Calculated properties

TlSe-type InGaSe2(100) surface, 8.1 Å slab; r²SCAN; work function: 5.13 eV